PBEsol run on Li₆Ce₂Bi₃As (space group Cm) finished: formation energy = -0.7 eV per atom
PET-MAD-S 1.6 (machine-learned potential) run on ScZrInGa (space group P4mm) finished: bulk modulus = 80 GPa
HSE06 run on Sc₄Pd₅Ag (space group P4/mmm), (110)-oriented surface, 4.7 Å film finished: density of states within about 0.2 eV of the Fermi level = 0.553 states/eV per atom
r²SCAN run on Ba₂FeBiO₆ (space group Fm-3m), (110)-oriented surface, 5.8 Å film (remark: not the ground state) finished: surface energy = 0.6 J/m²
r²SCAN run on Mg₄ScRh₅ (space group P4/mmm) finished: density of states within about 0.4 eV of the Fermi level = 0.489 states/eV per atom
r²SCAN run on Ga₂AsSb (space group P1), In incorporated on the Ga sublattice (site 8 of 8), 1 in 16 finished: substitution energy = 0.2 eV
LDA run on CsNa2SbSe4 (space group I-42m), As substituting for Se, 1 in 16 finished: calculated gap between filled and empty levels = 0.074 eV
HSE06 run on Sc6Sb2As3Te (space group C2/m), neutral Sc-on-Sb antisite, 36-atom cell finished: density of states within about 0.4 eV of the Fermi level = 0.363 states/eV per atom